Simulation summary

When orthorhombic ScNbF8 (scandium niobium fluoride) (Amm2, #38) is calculated with N12 (remark: doubtful: it includes the strain energy of another functional's geometry), the E_form is -3.39 eV per atom.

We ran r2SCAN meta-GGA on trigonal Mn2Co3Si (manganese cobalt silicide) (P-3m1, #164) and found that its E_form is -0.40 eV per atom.

When tetragonal Mn-Co compound MnCo3 (P4/mmm, #123) is calculated with DFT (PBEsol), the E_form is 0.09 eV per atom.

We ran DFT-LDA on tetragonal Au-Ni compound Au7Ni (I4/mmm, #139) (remark: doubtful: it includes the strain energy of another functional's geometry) and found that its E_form is 0.05 eV per atom.